Calculated properties

- OH-terminated amorphous SiO2 (4.1 OH nm⁻²), reaction O-H* + Mo(NMe2)4 → O-Mo(NMe2)3* + HNMe2 (Mo(NMe2)4 = tetrakis(dimethylamido)molybdenum), 1.45 nm² cell, gas at 10 Pa: transition-state theory on ωB97M-V//r2SCAN+rVV10 (remark: r2SCAN+rVV10 missed its lab check on sticking probabilities; a structure isn't fully relaxed; an upper limit; no saddle was found; one patch of a glass that a learned potential made; the slab has a lower form) log10 of the net rate per site in s⁻¹ at 150 °C, ignoring competing reactions 4.2, log10 of the net rate per site in s⁻¹ at 250 °C, ignoring competing reactions 4.1, log10 of the net rate per site in s⁻¹ at 350 °C, ignoring competing reactions 4.1, log10 of the net rate per site in s⁻¹ at 450 °C, ignoring competing reactions 4.1
- amorphous Si3N4 with 4.3 NH2 and 4.3 NH per nm², reaction [C5H7O2]* + RuCpEt(CO)2 → [C5H7O2]Ru(C5H5)Et(CO)* + CO (RuCpEt(CO)2 = dicarbonyl(cyclopentadienyl)(ethyl)ruthenium) at a full inhibitor layer of acetylacetone (enol) (bound by Hacac + NH2* → C5H7O2* + NH3; 3.4 per nm²), less one molecule per cell,, 1.16 nm² cell, gas at 10 Pa: transition-state theory on ωB97M-V//r2SCAN+rVV10 (remark: not checked against measurements; an unconfirmed saddle; its edge-sharing tetrahedra may be unusually reactive; one patch of a glass that a learned potential made; the separated products may be too high; the slab has a lower form; with estimated vibrations) log10 of the net rate per site in s⁻¹ at 150 °C, ignoring competing reactions -19.7, log10 of the net rate per site in s⁻¹ at 250 °C, ignoring competing reactions -16.5, log10 of the net rate per site in s⁻¹ at 350 °C, ignoring competing reactions -14.3